At the r²SCAN on HSE06 geometries level, In_Si–Feᵢ in elemental silicon (charge 0, spin 3/2, about C2v symmetry, nucleus: Si with 4 Si at 2.35 to 2.39 Å and 1 Fe at 2.81 Å, 2.81 Å from the atom with the most spin) (remark: the isotropic part lacks core polarization) shows an isotropic HFCC of ²⁹Si of -3.43 MHz and an axial component b of the ²⁹Si hyperfine tensor (A∥ = a + 2b) of 0.96 MHz.

According to r²SCAN on HSE06 geometries, a Fe_Si center in 4H-carborundum (4H polytype, charge +2, spin 1, on the hexagonal site of Si, about C3v symmetry, nucleus: Si with 4 C at 1.87 to 1.93 Å, 3.11 Å from the atom with the most spin, mean of 3 alike) (remark: may be spin-contaminated; the isotropic part lacks core polarization) has an isotropic HFCC of ²⁹Si of -7.11 MHz and an axial component b of the ²⁹Si hyperfine tensor (A∥ = a + 2b) of -1.39 MHz.